At the RPBE on r²SCAN geometries level, an added Hf atom in a-Cu$_{50}$Ta$_{50}$ (atom relaxed after insertion at the largest voids, unweighted mean over sites) (remark: the same calculation in r2SCAN missed its lab check; a learned potential made the glass; some hops end in hardly any well; single hops understate the barrier to diffusion) shows a single-hop diffusion barrier, easiest hop of 1.27 eV.
At the r²SCAN level, an added B atom in a-TaC (atom relaxed after insertion at the largest voids, unweighted mean over sites) (remark: this method missed its lab check; a learned potential made the glass; the glass settled further at some sites; single hops understate the barrier to diffusion) shows a single-hop diffusion barrier, easiest hop of 0.87 eV and a solution energy at the transition state of the lowest-barrier hop (bulk B reference) of 1.11 eV.
At the r²SCAN level, an added Zn atom in a-Ru$_{50}$Zr$_{50}$ (atom relaxed after insertion at the largest voids, unweighted mean over sites) (remark: this method missed its lab check; a learned potential made the glass; single hops understate the barrier to diffusion) shows a single-hop diffusion barrier, easiest hop of 0.82 eV.
At the RPBE on r²SCAN geometries level, an extra Au atom in amorphous Ir45Ta55 (relaxed from the largest voids, mean over sites) (remark: the same calculation in r2SCAN missed its lab check; a learned potential made the glass; single hops understate the barrier to diffusion) shows a single-hop diffusion barrier, easiest hop of 1.64 eV.
At the PBEsol on r²SCAN geometries level, an extra Pt atom in amorphous Ru46W28N26 (relaxed from the largest voids, mean over sites) (remark: the same calculation in r2SCAN missed its lab check; a learned potential made the glass; single hops understate the barrier to diffusion) shows a single-hop diffusion barrier, easiest hop of 1.13 eV.
According to RPBE on r²SCAN geometries, an added In atom in a-Ni$_{60}$Nb$_{40}$ (atom relaxed after insertion at the largest voids, unweighted mean over sites) (remark: the same calculation in r2SCAN missed its lab check; a learned potential made the glass; single hops understate the barrier to diffusion) has a single-hop diffusion barrier, easiest hop of 1.35 eV.
At the r²SCAN level, an added Ga atom in a-WSi$_2$ (atom relaxed after insertion at the largest voids, unweighted mean over sites) (remark: this method missed its lab check; a learned potential made the glass; other atoms move most in some hops; single hops understate the barrier to diffusion) shows a single-hop diffusion barrier, easiest hop of 0.83 eV and a solution energy at the transition state of the lowest-barrier hop (bulk Ga reference) of 1.42 eV.
According to PBEsol on r²SCAN geometries, an added Ni atom in a-Ni$_{55}$W$_{45}$ (atom relaxed after insertion at the largest voids, unweighted mean over sites) (remark: the same calculation in r2SCAN missed its lab check; a learned potential made the glass; a lower path may be missing; single hops understate the barrier to diffusion) has a single-hop diffusion barrier, easiest hop of 1.68 eV.
At the RPBE on r²SCAN geometries level, an extra Sn atom in amorphous Ta4N5 (relaxed from the largest voids, mean over sites) (remark: the same calculation in r2SCAN missed its lab check; a learned potential made the glass; other atoms move most in some hops; single hops understate the barrier to diffusion) shows a single-hop diffusion barrier, easiest hop of 1.89 eV.
At the PBEsol on r²SCAN geometries level, an added Zn atom in a-W$_{64}$B$_{20}$N$_{16}$ (atom relaxed after insertion at the largest voids, unweighted mean over sites) (remark: the same calculation in r2SCAN missed its lab check; a learned potential made the glass; single hops understate the barrier to diffusion) shows a single-hop diffusion barrier, easiest hop of 2.11 eV and a solution energy at the transition state of the lowest-barrier hop (bulk Zn reference) of 3.09 eV.